Calculations on ZrCl4-adsorbed hydroxylated wurtzite ZnO(0001) slab with 5.6 bridging OH/nm² (associative (non-dissociative) adsorption at 0.92 nm⁻²) with r2SCAN+rVV10 (remark: the slab has an unscreened polarization field; a bond of the surface opens) yield a shortest bond from adsorbate Cl to surface Zn of 2.40 Å, a shortest bond from adsorbate Zr to surface O of 1.83 Å and a largest change in Zr-Cl bond length on adsorption of 0.263 Å.